First-principles data

Task: estimate the r²SCAN+rVV10 result for SnS2 on phosphorene (remark: unreliable, as it has next to no gap).
Answer: binding energy between the layers 15.6 meV/Å², van der Waals gap 3.40 Å and interfacial dipole step ΔV 0.113 eV

Task: estimate the r²SCAN+rVV10 result for P4₂/mnm MoO₂(101)/P3̄m1 MgI₂(0001) (remark: this method failed a lab check: work of separation).
Answer: interfacial work of separation 0.357 J/m^2

Task: estimate the r²SCAN result for amorphous Al0.5La0.5O1.09N0.27 on 4H-SiC (remark: a learned potential made the glass).
Answer: density of the insulating layer 4.87 g/cm^3 and gate dielectric optical permittivity ε_opt 3.90

Q: What does r²SCAN+rVV10 give for Pm-3m TiRu(100) on Fm-3m MgO(100), fit 2 (remark: this method failed a lab check: work of separation)?
A: The interfacial work of separation is 2.55 J/m^2.

Task: estimate the r²SCAN with HSE06 band edges result for a film of Yb₃Si₅ on SiGe(001).
Answer: n-type Schottky barrier 0.309 eV and p-type Schottky barrier 0.725 eV

Q: What does r²SCAN give for copper containing dissolved magnesium at 750 kelvin?
A: The segregation free energy at grain boundaries (ΔF_seg) is -0.446 eV, the segregation energy at the most favorable site is -0.618 eV and the solute relaxation volume is 5.38 Å³.

Task: estimate the r²SCAN+rVV10 result for Fm3̄m CoO(100)/Fm3̄m MgO(100).
Answer: interfacial work of separation 2.41 J/m^2, shortest nearest-neighbour distance across the interface 2.08 Å and interface dipole barrier 0.777 eV

Task: estimate the HSE06 with r²SCAN's spin-orbit shift result for BiTeI on WSeS.
Answer: calculated band gap of the bottom layer 1.90 eV and calculated band gap of the top layer 1.17 eV

Task: estimate the r²SCAN+rVV10 result for Pm-3m Ti3AlC(100) on Fm-3m MgO(100) (remark: this method failed a lab check: work of separation).
Answer: interfacial work of separation 2.33 J/m^2

Q: What does r²SCAN+rVV10 give for P4₂/mnm MgF₂(101)/Fdd2 PtF₄(100), coincidence cell 2?
A: The interfacial work of separation is 1.55 J/m^2, the shortest nearest-neighbour distance across the interface is 1.99 Å and the interface dipole barrier is -3.22 eV.

Q: What does r²SCAN give for MnFe (Pmma)?
A: The maximum local moment m_max is 3.62 μB, the magnetic polarization J is 0.00 T and the magnitude of the spin polarisation P at the Fermi energy is 0.00 %.

Q: What does r²SCAN+rVV10 with HSE06 band edges give for R3̄m CaCN₂(011̄2) on Fd3̄m Si(100)?
A: The barrier height for holes going from the film to the substrate is -2.57 eV and the barrier height for electrons going from the substrate to the film is 1.17 eV.

Task: estimate the r²SCAN+rVV10 result for the 2D heterostructure ZrNBr/MoO₃ (remark: unreliable, as it has next to no gap).
Answer: binding energy between the layers 9.34 meV/Å², van der Waals gap 3.05 Å and interfacial dipole step ΔV -0.212 eV

Task: estimate the r²SCAN+rVV10 with HSE06 band edges result for P4₂/mnm Bi₂MgO₆(101) on R3̄c Ga₂O₃(011̄2), coincidence cell 2.
Answer: barrier height for holes going from the film to the substrate -0.00444 eV and barrier height for electrons going from the substrate to the film -3.57 eV

Task: estimate the r²SCAN+rVV10 with HSE06 band edges result for Imm2 Cu₂GeTe₃(121) on top of P6₃/mmc Na₃Sb(101̄0) (remark: this method failed a lab check: a barrier's change between two metals on one substrate).
Answer: n-type Schottky barrier 0.669 eV and p-type Schottky barrier 0.219 eV

Task: estimate the HSE06 + spin-orbit coupling result for the GaAs₀.₃₁₂₅Sb₀.₆₈₇₅/AlAs heterojunction (substrate: In₀.₂₃₅Ga₀.₇₆₅As(110)).
Answer: barrier height for electrons going from the first layer to the second layer 0.0877 eV, barrier height for holes going from the first layer to the second layer 1.38 eV, calculated band gap of the first layer 0.456 eV and calculated band gap of the second layer 1.93 eV

Task: estimate the r²SCAN+rVV10 with HSE06 band edges result for Imm2 Cu2SnTe3(010) on P42/nmc ZrO2(001), fit 3 (remark: this method failed a lab check: a barrier's change between two metals on one substrate).
Answer: n-type Schottky barrier 1.48 eV and p-type Schottky barrier 4.21 eV

Q: What does r²SCAN give for PdAlO₂ (palladium aluminum oxide) (R3̄m, No. 166)?
A: The G is 103 GPa and the Young's modulus E is 265 GPa.

Task: estimate the r²SCAN+rVV10 with HSE06 band edges result for Ru(0001) on CaWO4(001) (scheelite structure).
Answer: n-type Schottky barrier 1.41 eV

Q: What does r²SCAN+rVV10 give for Fm3̄m CaF₂(111)/P4/nmm SrTiN₂(001)?
A: The interfacial work of separation is 0.428 J/m^2, the shortest nearest-neighbour distance across the interface is 2.54 Å and the interface dipole barrier is 0.163 eV.

Q: What does r²SCAN give for Ti3Ge (Pm-3m)?
A: The V/N is 16.0 Å³/atom.

Q: What does r²SCAN give for Ti2Ta2V6GaAl3C6 (P-6m2)?
A: The incompressibility is 197 GPa.

Task: estimate the r²SCAN result for LiTa₆C₆F₂ (P4̄m2, No. 115).
Answer: r2SCAN work of adhesion to Cu(111) 0.18 J/m^2

Q: What does r²SCAN+rVV10 give for P63/mmc Ti(10-10) on I4/mmm Ba3In2O6(001)?
A: The shortest nearest-neighbour distance across the interface is 1.90 Å and the interface dipole barrier is 0.806 eV.